We ran r2SCAN+rVV10 on amorphous (La₀.₆₃Y₀.₃₇)₂O₃ (remark: a learned potential made the glass) and found that its density is 5.804 g/cm³, its Young's modulus is 81.0 GPa, its mean coordination of the cations is 6.11, its mean bond length is 2.385 Å and its formation energy is -3.70 eV/atom.